Calculations on SiOC(CH3)(CHC(CH3)(O))* → acac* + Si* on the Ir(100) surface (acac: acetylacetonate) with harmonic transition-state theory on rev-vdW-DF2 (remark: this method missed its lab check on barriers; the barrier may be too low, as DFT didn't follow the whole path) yield a base-10 logarithm of the forward reaction rate constant in s⁻¹ at 200 °C of 7.0, a base-10 logarithm of the forward reaction rate constant in s⁻¹ at 300 °C of 8.0, a base-10 logarithm of the forward reaction rate constant in s⁻¹ at 400 °C of 8.7 and a 300 °C reverse rate constant per site at unit coverages, log10(k/s⁻¹) of 6.0.
Calculations on SiH2Cl2(ads) → SiHCl2(ads) + H(ads) on Mo3Si(110) (Si termination, I precoverage 5.9 nm⁻²) (surface cell area 1.35 nm²) with harmonic transition-state theory on RPBE//rev-vdW-DF2 (remark: an adsorbed state may be short-lived; the reactant is unbound in this method, so this means little) yield a base-10 logarithm of the forward reaction rate constant in s⁻¹ at 200 °C of -9.8, a base-10 logarithm of the forward reaction rate constant in s⁻¹ at 300 °C of -6.1 and a base-10 logarithm of the forward reaction rate constant in s⁻¹ at 400 °C of -3.5.
Calculations on the reaction C6H6* → cyclo[CCHCHCHCHCH]* + H* on Rh(100) with harmonic transition-state theory on r2SCAN+rVV10//rev-vdW-DF2 (remark: the same calculation in rev-vdW-DF2 missed its lab check on barriers) yield a base-10 logarithm of the forward reaction rate constant in s⁻¹ at 200 °C of -0.2, a base-10 logarithm of the forward reaction rate constant in s⁻¹ at 300 °C of 2.1, a base-10 logarithm of the forward reaction rate constant in s⁻¹ at 400 °C of 3.7, a 300 °C reverse rate constant per site at unit coverages, log10(k/s⁻¹) of 8.4 and a log10 of the reactive uptake coefficient per gas-surface collision at T = 300 °C of 0.0.
With harmonic transition-state theory on optB88-vdW//rev-vdW-DF2, we obtain for the reaction MoH2Cp2* + H* → MoHCp2* + H2* on Mo(110) precovered with 11.4 H per nm² (1.75 nm² cell) (remark: the same calculation in rev-vdW-DF2 missed its lab check on clean surfaces' barriers; an adsorbate's ring lies on the surface, and has nearly left its metal; an adsorbed state may be short-lived; the barrier may be far too high, as the path may not begin at the reactant's lowest pose; may be too fast, as any rise to the separated fragments isn't counted) a log10(kf/s⁻¹) at 200 °C, per site at unit coverages of -19.4, a log10(kf/s⁻¹) at 300 °C, per site at unit coverages of -13.5 and a log10(kf/s⁻¹) at 400 °C, per site at unit coverages of -9.4.
With harmonic transition-state theory on r2SCAN+rVV10//rev-vdW-DF2, we obtain for the reaction AlH(acac)* → Al(acac)* + H* on Al-terminated NiAl(100) (acac: acetylacetonate) (remark: the same calculation in rev-vdW-DF2 missed its lab check on barriers) a base-10 logarithm of the forward reaction rate constant in s⁻¹ at 200 °C of 6.6, a base-10 logarithm of the forward reaction rate constant in s⁻¹ at 300 °C of 7.9, a base-10 logarithm of the forward reaction rate constant in s⁻¹ at 400 °C of 8.7 and a 300 °C reverse rate constant per site at unit coverages, log10(k/s⁻¹) of 9.9.
Calculations on the reaction Ru(EtCp)(dmpd)* → Ru(cyclo[C(CH2CH3)CCHCHCH])(dmpd)* + H* on Ru(10-15) precovered with 1.2 dmpd per nm² (1.69 nm² cell, dmpd: 2,4-dimethylpentadienyl) with harmonic transition-state theory on r2SCAN+rVV10//rev-vdW-DF2 (remark: the same calculation in rev-vdW-DF2 missed its lab check on clean surfaces' barriers; may be too fast, as any rise to the separated fragments isn't counted) yield a base-10 logarithm of the forward reaction rate constant in s⁻¹ at 200 °C of 11.7, a base-10 logarithm of the forward reaction rate constant in s⁻¹ at 300 °C of 11.9, a base-10 logarithm of the forward reaction rate constant in s⁻¹ at 400 °C of 12.1 and a log10 of the reactive sticking coefficient at 300 °C, neglecting site blocking by the layer of 0.0.
With harmonic transition-state theory on optB88-vdW//rev-vdW-DF2, we obtain for the surface reaction Al(dmap)(CH3)2* -> Al(CH3)2* + dmap* over the Al-terminated (10-11) surface of Ni2Al3 (dmap: 1-dimethylamino-2-propoxide) (remark: the same calculation in rev-vdW-DF2 missed its lab check on barriers; the barrier may be too low, as DFT didn't follow the whole path; DFT didn't follow the whole path) a base-10 logarithm of the forward reaction rate constant in s⁻¹ at 200 °C of 7.3, a base-10 logarithm of the forward reaction rate constant in s⁻¹ at 300 °C of 8.2, a base-10 logarithm of the forward reaction rate constant in s⁻¹ at 400 °C of 8.9, a 300 °C reverse rate constant per site at unit coverages, log10(k/s⁻¹) of 5.9 and a log10 of the reactive uptake coefficient per gas-surface collision at T = 300 °C of 0.0.
With harmonic transition-state theory on r2SCAN+rVV10//rev-vdW-DF2, we obtain for the SiH2I–I bond-breaking step SiH2I2* → SiH2I* + I* on Si-terminated t-MoSi2(112) with 4.0 PF3 nm⁻² preadsorbed (surface cell area 1.24 nm²) (remark: the same calculation in rev-vdW-DF2 missed its lab check on clean surfaces' barriers; the surface itself rearranges; the layer rearranges into a lower form than its reference; an adsorbed state may be short-lived; the layer has a lower arrangement that the search missed; counts from the reactant's rearranged layer; the top may be too high, as its layer is in a higher form than the reactant's; the search may have missed a lower arrangement of the layer; only an estimate, as no saddle converged) a base-10 logarithm of the forward reaction rate constant in s⁻¹ at 200 °C of 9.2, a base-10 logarithm of the forward reaction rate constant in s⁻¹ at 300 °C of 9.6 and a base-10 logarithm of the forward reaction rate constant in s⁻¹ at 400 °C of 9.9.
Calculations on the reaction Ru(chd)(CO)3* → Ru(CO)3* + chd* on Al-terminated RuAl(100) precovered with 16.1 H per nm² (1.61 nm² cell, chd: 1,3-cyclohexadiene) with harmonic transition-state theory on optB88-vdW//rev-vdW-DF2 (remark: the same calculation in rev-vdW-DF2 missed its lab check on clean surfaces' barriers; a lower path may have been missed; only an estimate, as no saddle converged; may be too fast, as any rise to the separated fragments isn't counted) yield a base-10 logarithm of the forward reaction rate constant in s⁻¹ at 200 °C of 2.4, a base-10 logarithm of the forward reaction rate constant in s⁻¹ at 300 °C of 4.6, a base-10 logarithm of the forward reaction rate constant in s⁻¹ at 400 °C of 6.1 and a log10 of the reactive sticking coefficient at 300 °C, neglecting site blocking by the layer of 0.0.
With harmonic transition-state theory on rev-vdW-DF2, we obtain for the reaction Cu(Me-amd)* → Cu* + Me-amd* on Al-terminated θ-CuAl2(001) precovered with 6.8 CH3 per nm² (1.46 nm² cell, Me-amd: N,N'-dimethylacetamidinate) (remark: this method missed its lab check on clean surfaces' barriers; the surface itself rearranges; the layer rearranges into a higher form than its reference, and a lower one may exist; the saddle has no imaginary mode on a rigid slab; may be too fast, as any rise to the separated fragments isn't counted) a base-10 logarithm of the forward reaction rate constant in s⁻¹ at 200 °C of 9.9, a base-10 logarithm of the forward reaction rate constant in s⁻¹ at 300 °C of 10.2 and a base-10 logarithm of the forward reaction rate constant in s⁻¹ at 400 °C of 10.5.
Calculations on the reaction CO* → C* + O* on Si-terminated ZrSi2(021) (axes c < a < b) with harmonic transition-state theory on r2SCAN+rVV10//rev-vdW-DF2 (remark: the same calculation in rev-vdW-DF2 missed its lab check on barriers) yield a base-10 logarithm of the forward reaction rate constant in s⁻¹ at 200 °C of 2.3, a base-10 logarithm of the forward reaction rate constant in s⁻¹ at 300 °C of 3.9, a base-10 logarithm of the forward reaction rate constant in s⁻¹ at 400 °C of 5.1, a 300 °C reverse rate constant per site at unit coverages, log10(k/s⁻¹) of -12.3 and a log10 of the reactive uptake coefficient per gas-surface collision at T = 300 °C of -2.3.
Calculations on H transfer from adsorbed SiH3N(C(CH3)(NCH(CH3)2))(CH(CH3)2) to the Co/Si-terminated CoSi(100) surface (forming SiH2N(C(CH3)(NCH(CH3)2))(CH(CH3)2)* and H*) with harmonic transition-state theory on rev-vdW-DF2 (remark: this method missed its lab check on barriers; a lower, chelated state may have been missed; it probably has a faster way to split) yield a base-10 logarithm of the forward reaction rate constant in s⁻¹ at 200 °C of 8.3, a base-10 logarithm of the forward reaction rate constant in s⁻¹ at 300 °C of 9.2 and a base-10 logarithm of the forward reaction rate constant in s⁻¹ at 400 °C of 9.9.
Calculations on SiICH2CHCH2* dissociation to SiCH2CHCH2* and I* on NiSi(010) with mixed Ni/Si termination (indexed with b < a < c) with harmonic transition-state theory on r2SCAN+rVV10//rev-vdW-DF2 (remark: the same calculation in rev-vdW-DF2 missed its lab check on barriers) yield a base-10 logarithm of the forward reaction rate constant in s⁻¹ at 200 °C of 10.6, a base-10 logarithm of the forward reaction rate constant in s⁻¹ at 300 °C of 10.9, a base-10 logarithm of the forward reaction rate constant in s⁻¹ at 400 °C of 11.1 and a 300 °C reverse rate constant per site at unit coverages, log10(k/s⁻¹) of 10.1.
Calculations on the reaction OH* → H* + O* on Ru/Si-terminated CsCl-type RuSi(110) precovered with 10.3 O per nm² (surface cell area 0.97 nm²) with harmonic transition-state theory on rev-vdW-DF2 (remark: this method missed its lab check on clean surfaces' barriers; the surface itself rearranges; the layer rearranges into a lower form than its reference; the layer has a lower arrangement that the search missed; counts from the reactant's rearranged layer; may include a further rebuilding of the surface; the barrier may be too low, as DFT didn't follow the whole path) yield a base-10 logarithm of the forward reaction rate constant in s⁻¹ at 200 °C of 1.4, a base-10 logarithm of the forward reaction rate constant in s⁻¹ at 300 °C of 3.3 and a base-10 logarithm of the forward reaction rate constant in s⁻¹ at 400 °C of 4.7.
Calculations on the reaction Al(CH3)* + H* → Al* + CH4* on Al-terminated D023-ZrAl3(110) with harmonic transition-state theory on optB88-vdW//rev-vdW-DF2 (remark: the same calculation in rev-vdW-DF2 missed its lab check on barriers) yield a log10(kf/s⁻¹) at 200 °C, per site at unit coverages of -7.7, a log10(kf/s⁻¹) at 300 °C, per site at unit coverages of -4.1, a log10(kf/s⁻¹) at 400 °C, per site at unit coverages of -1.5 and a 300 °C reverse rate constant per site at unit coverages, log10(k/s⁻¹) of -5.1.
With harmonic transition-state theory on rev-vdW-DF2, we obtain for the dissociation of adsorbed Al(CH3)2Cl into adsorbed Al(CH3)Cl and CH3 on the Al/Co-terminated CoAl(110) surface bearing 6.6 Cl atoms per nm² (surface cell area 0.91 nm²) (remark: this method missed its lab check on clean surfaces' barriers; an adsorbed state may be short-lived; the program warned about an electronic state; the layer rearranges into a higher form than its reference, and a lower one may exist; may be too fast, as any rise to the separated fragments isn't counted) a base-10 logarithm of the forward reaction rate constant in s⁻¹ at 200 °C of 9.2, a base-10 logarithm of the forward reaction rate constant in s⁻¹ at 300 °C of 9.7 and a base-10 logarithm of the forward reaction rate constant in s⁻¹ at 400 °C of 10.1.
With harmonic transition-state theory on rev-vdW-DF2, we obtain for the reaction SiF* → F* + Si* on Pt(111) (remark: this method missed its lab check on barriers; the saddle has no imaginary mode on a rigid slab) a base-10 logarithm of the forward reaction rate constant in s⁻¹ at 200 °C of -12.5, a base-10 logarithm of the forward reaction rate constant in s⁻¹ at 300 °C of -7.9, a base-10 logarithm of the forward reaction rate constant in s⁻¹ at 400 °C of -4.8 and a 300 °C reverse rate constant per site at unit coverages, log10(k/s⁻¹) of 13.0.
Calculations on the surface reaction CH2CHCH_ads → CHCHCH_ads + H_ads on C54-type TiSi2(131) terminated by both Si and Ti atoms (axis convention a < b < c) with harmonic transition-state theory on r2SCAN+rVV10//rev-vdW-DF2 (remark: the same calculation in rev-vdW-DF2 missed its lab check on barriers) yield a base-10 logarithm of the forward reaction rate constant in s⁻¹ at 200 °C of 6.4, a base-10 logarithm of the forward reaction rate constant in s⁻¹ at 300 °C of 7.5, a base-10 logarithm of the forward reaction rate constant in s⁻¹ at 400 °C of 8.2 and a 300 °C reverse rate constant per site at unit coverages, log10(k/s⁻¹) of 8.2.
Calculations on Hf(NH3)I3* dissociation into HfI3* and NH3* on the Hf/N-terminated HfN(100) surface with harmonic transition-state theory on rev-vdW-DF2 (remark: this method missed its lab check on barriers) yield a base-10 logarithm of the forward reaction rate constant in s⁻¹ at 200 °C of 6.4, a base-10 logarithm of the forward reaction rate constant in s⁻¹ at 300 °C of 7.5 and a base-10 logarithm of the forward reaction rate constant in s⁻¹ at 400 °C of 8.3.
Calculations on the reaction Rh(cyclo[CCHCHCHCH])(CO)2* → Rh(CO)2* + cyclo[CCHCHCHCH]* on Si-terminated MnP-type RhSi(011) (axes b < a < c) with harmonic transition-state theory on RPBE//rev-vdW-DF2 (remark: an adsorbate's ring lies on the surface, and has nearly left its metal) yield a base-10 logarithm of the forward reaction rate constant in s⁻¹ at 200 °C of 6.3, a base-10 logarithm of the forward reaction rate constant in s⁻¹ at 300 °C of 7.5 and a base-10 logarithm of the forward reaction rate constant in s⁻¹ at 400 °C of 8.3.